We ran r2SCAN meta-GGA on intermetallic La3Y2Co2 in C2/m and found that its states at the Fermi level per eV per atom of its element (La 5d) is 0.98, its states at the Fermi level per eV per atom of its element (La 4f) is 0.11, its states at the Fermi level per eV per atom of its element (Y 4d) is 1.04 and its states at the Fermi level per eV per atom of its element (Co 3d) is 0.39.
We ran r2SCAN meta-GGA on intermetallic CoPt4Be in P4/mmm and found that its magnetic moment is 0.47 μB per atom.
When NiVTe (nickel vanadium telluride) in P-3m1 is calculated with r2SCAN + SOC, the magnetic anisotropy constant is 0.14 MJ/m³ and the magnetic anisotropy energy is 0.048 meV per magnetic atom.
We ran r2SCAN meta-GGA on CaAuZnGe2 (calcium gold zinc germanide) in I-4m2 and found that its wavelength (dip in reflectance) is 630 nm and its reflectance (dip in reflectance) is 44 %.
We ran r2SCAN+rVV10 on Fr2YCuCl6 in Fm-3m and found that its electron effective mass is 3.00 electron masses.
When Hf2Rh5Au in Pbam is calculated with r2SCAN meta-GGA, the wavelength (dip in reflectance) is 610 nm and the reflectance (dip in reflectance) is 44 %.
When SrRhAuGa2 in P4/nmm is calculated with r2SCAN meta-GGA, the plasma frequency is 4.47 eV, the rms Fermi velocity is 6.07 ×10⁵ m/s, the resistivity times mean free path is 15.9 ×10⁻¹⁶ Ω m², the lowest plasma frequency is 3.91 eV, the highest plasma frequency is 4.73 eV and the resistivity times mean free path along best axis is 14.2 ×10⁻¹⁶ Ω m².
When ErTiSi (erbium titanium silicide) in P4/nmm is calculated with r2SCAN meta-GGA, the nearest neighbours (Ti–Si) is 2.70 Å and the nearest neighbours (Er–Si) is 2.94 Å.
When intermetallic La3RuAg2 in Immm is calculated with r2SCAN meta-GGA, the interband ε2 (3 eV) is 14 and the interband ε2 (5 eV) is 4.1.
We ran r2SCAN+rVV10 on CsKMg2P2 in P4mm and found that its electron effective mass is 0.31 electron masses.
When Ac1 Ge1 H1 Zn1 in P3m1 is calculated with r2SCAN meta-GGA, the distance to the next valence band is 0.00 eV.
We ran r2SCAN+rVV10 on Po1 Ra2 Se2 in I4/mmm and found that its distance to the next valence band is 0.56 eV.
When Li2BaSiS4 in I-42m is calculated with r2SCAN meta-GGA, the formation energy is -1.60 eV per atom.
When intermetallic Co3PdPt4 in Cmmm is calculated with r2SCAN meta-GGA, the log moment slope with log volume is 0.19 and the hydrostatic bulk modulus is 213 GPa.
We ran r2SCAN+rVV10 on As1 Cs3 S11 Ta2 in P21/c and found that its nearest neighbours (S–S) is 2.07 Å, its nearest neighbours (Ta–S) is 2.22 Å, its nearest neighbours (As–S) is 2.23 Å and its nearest neighbours (Cs–S) is 3.38 Å.
We ran r2SCAN meta-GGA on PrNi4B (praseodymium nickel boride) in P6/mmm and found that its unscreened plasma energy of free electrons is 3.48 eV, its least unscreened plasma energy over polarisations is 2.64 eV, its lowest plasmon is 11.97 eV, its plasmonic quality −ε1/ε2 at 633 nm is 0.28, its sunlight absorbed by an opaque piece is 38 % and its daylight through a 10 nm film is 21 %.